First-principles data

a-SiO₂ with an OH site density of 4.1 sites/nm², reaction O-[C6H12BO2]* + MoCl5 → O-MoCl4* + [C6H12BO2]Cl at a full inhibitor layer of pinacolborane (bound by HBpin + H* → BC6H12O2* + H2; 2.8 per nm²), less one molecule per cell,, 1.45 nm² supercell, gas pressure 10 Pa
functional: transition-state theory on rev-vdW-DF2//r2SCAN+rVV10
remark: not checked against measurements; one patch of a glass that a learned potential made; the slab has a lower form; with estimated vibrations
log10 of the site-normalized net reaction rate in s⁻¹ at 250 °C, with competing channels neglected: -12.5
log10 of the site-normalized net reaction rate in s⁻¹ at 400 °C, with competing channels neglected: -9.9
log10 of the site-normalized net reaction rate in s⁻¹ at 550 °C, with competing channels neglected: -8.2